DFT results

We ran PBEsol on Ag4TeSe2 in P1, #1 (under uniaxial strain of +1% in the [100] direction) and found that its density of states within about 0.4 eV of the Fermi energy is 0.173 states/eV per atom, its strain energy is 0.121 meV atom⁻¹ and its uniaxial stress σ (positive in tension) is 0.178 GPa.

We ran PBEsol on LaPt4Ag in F-43m, #216 and found that its lowest optical phonon frequency at Γ (imaginary shown as negative) is 61.09 cm^-1.

We ran PBEsol on YLuAl2O6 in P-3m1, #164 (uniaxial strain ∥ [1-100]: +2%, transverse dimensions constant) and found that its calculated band gap is 3.4 eV.

When Sc2CoGaGe in C2/m (-4.5% uniaxial strain along [100]) is calculated with PBEsol, the density of states within about 0.2 eV of the Fermi energy is 0.660 states/eV per atom, the strain energy is 16.25 meV atom⁻¹ and the uniaxial stress σ (positive in tension) is -6.949 GPa.